DFT results

α-Al2O3 (0001) (hydroxylated, bridging OH: 15.3 nm⁻²), O atom (in C2F3O2; bonded to C, and to Al of the surface) of the adsorbed product of the step OH* + CF3COOH → O2CCF3* + H2O, surface coverage 0.73 nm⁻² by PBEsol ΔSCF on r2SCAN+rVV10 geometries (remark: its lab check passed, but had no case like this; the product may have lower forms) -> core-level O 1s binding energy (from the vacuum level of the adsorbate-free surface, calibrated to one measured line) 536.79 eV, core-level O 1s binding-energy shift (relative to the substrate's own line) 2.45 eV
hydroxylated monoclinic HfO2(-111), with 2.3 terminal OH and 2.3 bridging OH per nm², O atom (in C9H17HfN2O3; bonded to H and O, and to Hf of the surface; donating an H bond to O) of the adsorbed product of the step O-Hf(C5H5)(NMe2)2* + O3 → O-Hf(C5H5)(NMe2)(NMeCH2-OOOH)* (earlier: HfCp(NMe2)3 binds at O-H and loses NMe2 as HNMe2), coverage 0.76 per nm² by HSE06 ΔSCF on r2SCAN+rVV10 geometries (remark: its lab check passed, but had no case like this; the product may have lower forms; less sure, as electrons probably drifted into a level that the hole pulls down) -> core-level O 1s binding energy (from the vacuum level of the adsorbate-free surface, calibrated to one measured line) 538.31 eV, core-level O 1s binding-energy shift (relative to the substrate's own line) 3.12 eV
α-cristobalite SiO2(101) with 4.9 single silanols per nm², O atom (in a molecule with no bond to the surface; bonded to C and Si; one of 2 alike) of intact adsorbed (3-aminopropyl)triethoxysilane, coverage 0.61 per nm² by HSE06 ΔSCF on r2SCAN+rVV10 geometries (remark: its lab check passed, but had no case like this) -> core-level O 1s binding energy (from the vacuum level of the adsorbate-free surface, calibrated to one measured line) 537.44 eV, core-level O 1s binding-energy shift (relative to the substrate's own line) -0.51 eV
amorphous InGaZnO4 with 6.9 OH groups/nm², surface O atom (bonded to H and Ga; donating an H bond to O; level with the surface's top heavy atom) by HSE06 ΔSCF on r2SCAN+rVV10 geometries (remark: its lab check passed, but had no case like this; one small patch, and a learned potential made the glass; the surface is metastable, as it has a lower form) -> core-level O 1s binding energy (from the vacuum level, calibrated to one measured line) 536.12 eV, core-level O 1s binding-energy shift (relative to the substrate's own line) 1.58 eV
adsorbate-free hexagonal La2O3(0001), surface O atom (bonded to 6 La; 1.9 Å below the adsorbate-free surface's top heavy atom) beside the adsorbed product of the step Hf(NMe2)4 → Hf(NMe2)3* + NMe2*, surface coverage 0.83 nm⁻² by HSE06 ΔSCF on r2SCAN+rVV10 geometries (remark: its lab check passed, but had no case like this; the product may have lower forms; a little less sure, as it converged slowly) -> core-level O 1s binding energy (from the vacuum level of the adsorbate-free surface, calibrated to one measured line) 532.90 eV
Ru(0001), with a quarter layer of O in hcp hollows (2×2), surface O atom (bonded to 3 Ru, and to Mo of the adsorbate; level with the adsorbate-free surface's top heavy atom) beside intact adsorbed MoCl5, coverage 0.99 per nm² by PBEsol ΔSCF on r2SCAN+rVV10 geometries (remark: its lab check passed, but had no case like this; at best metastable, as a reacted form is lower) -> core-level O 1s binding energy (from the Fermi level, calibrated to one measured line) 531.22 eV
hydroxylated bixbyite In2O3(111), with 3.4 bridging OH per nm², O atom (in ClMoO2; bonded to Mo, and to In of the surface; one of 2 alike) of the adsorbed product of the step O-H* + MoO2Cl2 → O-MoO2Cl* + HCl, coverage 0.56 per nm² by PBEsol ΔSCF on r2SCAN+rVV10 geometries (remark: its lab check passed, but had no case like this; the product may have lower forms; less sure, as electrons probably drifted into a level that the hole pulls down) -> core-level O 1s binding energy (from the vacuum level of the adsorbate-free surface, calibrated to one measured line) 535.91 eV, core-level O 1s binding-energy shift (relative to the substrate's own line) 1.85 eV
Mo(110)-(2×1) with 0.5 ML of O in threefold hollow sites, surface O atom (bonded to 3 Mo, and to Hf of the adsorbate; 0.2 Å above the adsorbate-free surface's top heavy atom; one of 2 alike) beside reacted HfCl4 (split into Cl3Hf (on Mo and O) and Cl (on Mo)), surface coverage 0.89 nm⁻² by PBEsol ΔSCF on r2SCAN+rVV10 geometries (remark: its lab check passed, but had no case like this; other products may be lower) -> core-level O 1s binding energy (from the Fermi level, calibrated to one measured line) 531.18 eV